rev-vdW-DF2 predicts that the reaction Pt(MeCp)(CH3)2* → Pt(MeCp)(CH3)* + CH3* on Si-terminated PtSi(011) (axes b < a < c) (remark: the barrier may be far too high, as the path may not begin at the reactant's lowest pose) has a Pt-C distance in the transition state (breaking bond) of 2.34 Å, a magnitude of the transition state's imaginary frequency (rigid slab) of 104 cm-1, a net Bader charge on the adsorbate in the transition state of -1.00 e and a zero-point correction to the forward barrier of -0.04 eV.